Simulation summary

Q: What does HSE give for Y substituting for Sc (13-fold site) in Sc4HfRu (space group P4/mmm) (1 in 16)?
A: The density of states within about 0.4 eV of the Fermi level is 0.656 states/eV per atom.

Task: estimate the DFT-LDA result for the (010) surface plane of orthorhombic tungsten iridium oxide WIrO₄ (space group Cmmm, No. 65) (13.4 Å slab).
Answer: density of states within about 0.2 eV of the Fermi level 0.339 states/eV per atom

Task: estimate the r2SCAN+D3(BJ) result for monoclinic ZrHf₄S₅Se₅ (space group Cm, No. 8).
Answer: lattice constant a 13.68 Å, lattice constant b 3.701 Å and lattice constant c 14.15 Å

Q: What does r²SCAN give for Ag2CdSnSTe3 (space group Cm)?
A: The lattice constant a is 8.781 Å, the lattice constant b is 8.976 Å and the lattice constant c is 7.685 Å.

Task: estimate the r2SCAN-L result for Pb on the Si site in tetragonal niobium silicide Nb₃Si₂ (space group P4/mbm, No. 127) (1-in-12 replacement).
Answer: density of states within about 0.4 eV of the Fermi level 0.575 states/eV per atom

Q: What does r²SCAN give for orthorhombic Sr₂Pd₂Au₂As₂BiSb (space group Imma, No. 74)?
A: The density is 8.921 g/cm³, the mean distance to the nearest neighbour is 2.818 Å, the lattice constant a is 6.649 Å, the lattice constant b is 6.725 Å, the lattice constant c is 21.02 Å and the mean distance from Sb to its 5 nearest neighbours is 2.655 Å.

Task: estimate the BEEF-vdW result for the neutral Mo vacancy in cubic HfMoCr₄ intermetallic (space group F4̄3m, No. 216) (24-atom cell, μi = μi(pure element)).
Answer: formation energy 4.26 eV

Task: estimate the HSE result for a neutral Sc vacancy in Mg7Sc (space group I4/mmm) (72-atom cell, Mg-rich) (remark: doubtful: it includes the strain energy of another functional's geometry).
Answer: formation energy 1.15 eV